Calculated properties

When In on Si's site in diamond cubic Si in Fd-3m (charge 0, spin 1/2, about Cs symmetry, nucleus: Si with 3 Si at 2.33 Å and 1 In at 2.60 Å, with the most spin) is calculated with DD-PBE0 on HSE06 geometries (remark: the cell is far too small for this state), the spin-up minus spin-down electron count in the atom's Voronoi cell is 0.119 electrons.

When the O_C–O_C complex in 4H-silicon carbide in P63mc (4H polytype, charge -1, spin 1/2, on the hexagonal site of C and the hexagonal site of C, about C1 symmetry, nucleus: Si with 3 C at 1.90 to 1.95 Å, 2.98 Å from the atom with the most spin) is calculated with DD-PBE0 on HSE06 geometries, the spin-up minus spin-down electron count in the atom's Voronoi cell is 0.104 electrons.

When the F_i–H_i complex in monoclinic hafnium oxide in P21/c (charge +1, spin 1/2, about C1 symmetry, nucleus: Hf with 7 O at 2.07 to 2.20 Å, 2.17 Å from the atom with the most spin) is calculated with PBEsol on HSE06 geometries, the spin-up minus spin-down electron count in the atom's Voronoi cell is -0.012 electrons.

We ran PBEsol on HSE06 geometries on B on Si's site next to O on N's site in β-Si3N4 in P63/m (charge -1, spin 1/2, on the N site with 3 Si at a mean 1.74 Å, about C1 symmetry, nucleus: Si with 4 N at 1.71 to 1.74 Å, 4.56 Å from the atom with the most spin) (remark: this charge is never the stable one) and found that its spin-up minus spin-down electron count in the atom's Voronoi cell is 0.014 electrons.